First-principles data

With DFT-PBEsol, we obtain for the (1 0 0) face of tetragonal Ga<sub>2</sub>AlNAs<sub>2</sub> (space group #119) (t<sub>film</sub> = 3.7 Å) a theoretical minimum vertical band gap of 0.433 eV.
Calculations on the (1 0 0) face of orthorhombic ordered Ge<sub>0.5</sub>Si<sub>0.5</sub>O<sub>2</sub> (space group #31) (t<sub>film</sub> = 8.3 Å) with HSE06@PBE yield a theoretical minimum vertical band gap of 2.970 eV.